DFT results

Nb5VRh2 (space group P-4m2) / r²SCAN / CIELAB lightness L* 86 / colour parameter a* -2 / yellowness (b*) 1 / CIELAB chroma C* 2
Ti3Pd2In3 (space group #189) / r²SCAN / K0 119 GPa
Y3CoGa3Ge2 (space group #189) / r²SCAN / magnitude of the Ge quadrupole coupling constant 55.9 MHz / highest-frequency Ge NQR line 9.31 MHz
Co2NiIrAl4 (space group #166) / r²SCAN / magnitude of the Ni quadrupole coupling constant 6.19 MHz / highest-frequency Ni NQR line 3.19 MHz
barium cadmium niobate (Ba3CdNb2O9) (space group #164) / r²SCAN / Ba 5p orbital occupancy per atom 5.9 / band center ε_5p − E_VBM of occupied Ba states -10.63 eV / Cd 4d orbital occupancy per atom 9.9 / band center ε_4d − E_VBM of occupied Cd states -6.09 eV / Nb 4d orbital occupancy per atom 2.6 / band center ε_4d − E_VBM of occupied Nb states -3.23 eV
Y6Sb5S (space group #12) / r2SCAN+rVV10 / E_form -1.54 eV atom⁻¹
L21 Co2ZrAl / r²SCAN / N_3d(EF) of Co in states/(eV·Co atom) 0.22 / N_4d(EF) of Zr in states/(eV·Zr atom) 0.22 / N_3p(EF) of Al in states/(eV·Al atom) 0.19
CoPt (space group Pmma) / r²SCAN / maximum ρλ over the transport axes 12.1 ×10⁻¹⁶ Ω m² / spin polarization P of the electric current 52 %
Pt5Sb2 (space group #63) / r²SCAN / free-carrier plasma energy without interband screening 3.54 eV / lowest unscreened intraband plasma energy over electric-field directions 2.78 eV / lowest plasmon excitation energy 19.12 eV / plasmonic FOM (−Re ε/Im ε) at 633 nm 0.15 / solar absorptivity of the opaque material 38 % / daylight transmittance of a 10 nm film 22 %
CaCoNi2Ga4 (space group #166) / r²SCAN / shear modulus G 51.7 GPa / Young modulus 130 GPa / transverse contraction ratio 0.26 / calculated density 6.58 g/cm^3 / hydrostatic bulk modulus 86.0 GPa / universal anisotropic index 1.5
MgIn (space group P4/mmm) / r²SCAN / Mg–In nearest-neighbor distance 3.16 Å
InAlP2 (space group P-4m2) / r²SCAN / average Bader volume per In atom 20.8 Å^3 / average Bader volume per Al atom 6.6 Å^3 / average Bader volume per P atom 32.2 Å^3
C20H20Cl2CoN4O10 (space group #2) / r2SCAN+rVV10 / Vzz(Co) -12.3 ×10²¹ V/m² / asymmetry parameter of the electric field gradient at Co 0.19 / magnitude of the Co quadrupole coupling constant 125 MHz / highest-frequency Co NQR line 26.7 MHz / Vzz(Cl) 1.38 ×10²¹ V/m² / asymmetry parameter of the electric field gradient at Cl 0.15
TaRhPd6 (space group I4/mmm) / r²SCAN / average net Bader charge per Ta atom 1.68 e / average net Bader charge per Rh atom -0.40 e / average net Bader charge per Pd atom -0.21 e
CaYAg2Ga4 (space group #38) / r²SCAN / elastic modulus c11 131 GPa / elastic modulus c12 52.8 GPa / elastic modulus c13 36.4 GPa / elastic modulus c22 145 GPa / elastic modulus c23 38.3 GPa / elastic modulus c33 146 GPa
YGaSi (space group #109) / r²SCAN / average net Bader charge per Y atom 1.60 e / average net Bader charge per Ga atom -0.66 e / average net Bader charge per Si atom -0.93 e